compound; system; theory; remark; equilibrium charge state for any Fermi level position in the Ge gap [e]
H interstitial close to the Ge(001)/HfO2 interface; 0.2 Å into the Ge from interface 1, the upper (001) face of Ge against HfO2, bonded to 1 O at charge +1, bonded to 1 O at charge -1; hybrid DFT (HSE06); "one site in one model; shallow levels aren't counted; includes a wider rearrangement of the stack"; 1